DFT results

* Zr2Nb9 (C2/m): r²SCAN mean interatomic distance between zirconium and its 8 nearest neighbouring atoms 2.979 Å